formula  case  functional  remark  shortest bond from adsorbate O to surface Ta [Å]
atomic O adsorbed on bare cubic TaN(100), distorted  surface coverage 0.65 /nm²  rev-vdW-DF2  distant slab atoms move, so it may depend on the cell's size; the thin slab distorts; the surface is metastable, as it has a lower form; a bond of the surface opens  1.95